With hybrid DFT (HSE06), we obtain for Ga4PAsSb2 [Amm2] a ΔHf of -0.31 eV atom⁻¹.

With hybrid DFT (HSE06), we obtain for YSc₂In₂N₅ [C2/m] a theoretical electronic band gap of 2.52 eV.